Simulation summary

Ga15Sn8NbO32 (P1) / DFT (r2SCAN) / B<sub>0</sub> 54 GPa
Ni<sub>5</sub>Cu<sub>2</sub>Sb (I4/mmm) / DFT (r2SCAN) / D<sub>calc</sub> 9.62 g/cm3 / energy relative to the most stable decomposition products 41 meV/atom / cohesive energy (E<sub>coh</sub>) 4.22 eV/atom / DOS at E<sub>F</sub> 0.63 per eV per atom
ordered Mg<sub>0.25</sub>Zn<sub>0.75</sub>Se (I-42m) / DD-RSH-CAM with spin-orbit coupling / calculated difference between the lowest direct and fundamental band gaps (E<sub>dir</sub> − E<sub>g</sub>) in DD-RSH-CAM 0.00 eV
K3P (P63/mmc), (10-10) surface / HSE06, as a correction to r2SCAN+rVV10 / ionisation potential at the HSE06 level 2.14 eV / E<sub>vac</sub> − E<sub>C</sub> (HSE06) 1.15 eV
Be8Cd8Sn16SbP31 (P1), (11-1) surface / DFT (r2SCAN) (remark: may be polar) / γ<sub>surf</sub> 0.81 J/m^2
Sr<sub>2</sub>TcO<sub>4</sub> (I4/mmm) / r2SCAN+rVV10 / net magnetization 0.00 μB/atom
HfTiSi<sub>4</sub>O<sub>12</sub> (C2) / the study of doping limits (r2SCAN, against HSE06's band edges) / n-type pinning energy below the CBM -1.00 eV / Fermi-level limit for hole doping, measured upward from the top of the valence band 1.41 eV
LaZn3Si (I4mm), (112) surface / RPBE / adsorption energy of atomic carbon at the GGA-RPBE level 2.98 eV
Ce<sub>2</sub>SnO<sub>2</sub>(105) surface (I4/mmm) / DFT (r2SCAN) (remark: perhaps lowered by a distortion) / γ<sub>surf</sub> 0.95 J/m^2
Co6Al19 (C2/m), temperature: 1000 / PET-MAD, by classical dynamics / average coefficient of linear thermal expansion between 300 K and 1000 K from MD simulations using a universal machine-learning potential 12.1 ppm/K
rock-salt CrN (Fm-3m), interstitial Ne / DFT (r2SCAN) (remark: with the framework broken) / single-atom neon binding energy in the host -9.66 eV
InSbSe (Pnma) / r2SCAN+rVV10 / formation energy -0.42 eV/atom
LiAg<sub>5</sub>Cd<sub>4</sub>(010) surface (P-1) / DFT (r2SCAN) / work function 3.74 eV
CoSnF6 (R-3) / r2SCAN+U / max. atomic moment 2.66 Bohr magnetons / magnetization 0.00 T / ferromagnetic stabilization energy relative to the lowest competing magnetic order -1 meV per magnetic atom
double perovskite La<sub>2</sub>NiOsO<sub>6</sub> / DFT (r2SCAN) / weighted surface energy γ̄ (Wulff shape) 1.344 J/m^2 / percentage of total facet area from the dominant form in the equilibrium morphology 17 % / Wulff shape flatness 1.05 / elongation of the equilibrium crystal habit 1.03 / Wulff crystal sphericity 0.95 / energy of formation for a particle 5 nanometres in size -2.326 eV/atom
CaInI<sub>3</sub> (Cmcm) / G0W0 with spin-orbit coupling / calculated energy gap 4.40 eV
V3Ru4Si (R-3m) / DFT (r2SCAN) / B<sub>0</sub> 266 GPa
Hg<sub>16</sub>Cd<sub>16</sub>O<sub>31</sub>Se (Cm) / r2SCANh / V/N 16.4 Å^3/atom
Ti<sub>3</sub>AlO (Pm-3m) / DFT (r2SCAN) (remark: the magnetic order is undecided) / net magnetization 0.28 μB/atom
AlSiTe3 (P-31m) / hybrid DFT (HSE06) / calculated energy gap 1.79 eV
Y<sub>2</sub>CdGe<sub>2</sub> (P4/mbm) / RPBE (remark: −2.00 eV and −1.73 eV on other faces) / adsorption energy of atomic oxygen at the GGA-RPBE level -2.119 eV
Tl4Si5O12 (C2/c) / PBE0 / calculated smallest direct band-gap energy E<sub>g</sub>,dir 4.84 eV / D<sub>calc</sub> 5.23 g/cm3 / energy relative to the most stable decomposition products -21 meV/atom
potassium metaplumbate (K<sub>2</sub>PbO<sub>3</sub>) (Cmc2<sub>1</sub>), (110) facet / r2SCAN+rVV10 / γ<sub>surf</sub> 0.53 J/m^2
PtGaO<sub>4</sub> (I4<sub>1</sub>md) / hybrid DFT (HSE06) (remark: without spin-orbit coupling) / min[E<sub>CB2</sub>(k) − E<sub>CB1</sub>(k)] for k near the CBM (HSE06, up to 5 eV) 0.69 eV
Sc2TaC3 (Immm) / DFT (r2SCAN) / V/N 11.9 Å^3/atom
lead zirconium oxide (PbZrO<sub>3</sub>) (Amm2) / a search for hops corrected in HSE06 (with a learned potential, which alone relaxed some or all structures) (remark: here with no correction for the supercell's size) / copper interstitial migration energy along the most favorable pathway (HSE06) 1.012 eV
SrCu2Al3 (Cmcm) / DFT (r2SCAN) / formation energy -0.34 eV/atom
Nd<sub>2</sub>Cd<sub>7</sub> (P-3m1) / DFT (r2SCAN) / rigidity modulus 16 GPa / modulus of elasticity in tension 44 GPa
In3Al8BP12 (P1) / DFT (r2SCAN) / formation energy -0.56 eV/atom
Ta2Ge (Pnma), interstitial Cu / DFT (r2SCAN) / single-atom copper binding energy in the host -2.97 eV / volume change on inserting one Cu atom 15.4 Å3 / M<sub>tot</sub>(host cell + one Cu atom) − M<sub>tot</sub>(host cell) 0.00 Bohr magnetons
Ge<sub>23</sub>O<sub>44</sub>(CO<sub>4</sub>) (C2), compare: mixture / DFT (LDA) / V<sub>0</sub> (LDA) 12.58 Å^3/atom / E<sub>form</sub> calculated within the LDA -1.848 eV/atom
copper (Cu), (111) facet / DFT (r2SCAN) / fluorine adsorption energy calculated with the r²SCAN functional -0.278 eV